Computed values

freestanding (100)-oriented ZrO2 thin film 6 cation layers thick, cut from the ferroelectric orthorhombic Pca2_1 phase, polar axis: c, adsorbed H2O: 3 per face, cell area: 26 Å² by HSE06 on r2SCAN+rVV10 geometries (remark: not checked against measurements; some molecules are loosely bound and turn easily; sensitive to the arrangement of H; the k-mesh can miss a band edge) → ionization energy of the surface with the higher vacuum level 7.47 eV, surface ionization potential on the side where the vacuum level lies lower 7.43 eV, electron affinity of the surface with the higher vacuum level 1.78 eV, electron affinity (EA) on the lower-vacuum-level side 1.74 eV, calculated energy gap (counting any surface states) 5.7 eV